{"compound": "F at the Σ3 (111)[1-10] symmetric tilt grain boundary (coherent twin) in fcc Rh", "system": "1.33 solute atoms per nm²", "method": "RPBE", "remark": "the same calculation in r2SCAN missed its lab check", "solute segregation energy from its most stable site in bulk Rh to the most favourable segregation site (negative for exothermic segregation) [eV]": -0.16}